Computed values

PBEsol+DMFT predicts that Pt<sub>2</sub>PdFe<sub>2</sub>Mn (No. 99) (constrained to the MnFe<sub>2</sub>PdNi<sub>2</sub> lattice) has a calculated electronic band gap of 0.00 eV.